Task: estimate the DFT (r2SCAN) result for tetragonal VMn2Ni9 (space group P4/mmm, #123).
Answer: incompressibility 201 GPa

Q: What does DFT (r2SCAN) give for orthorhombic BaSr2ZrO5 (space group Immm, #71)?
A: The incompressibility is 110 GPa.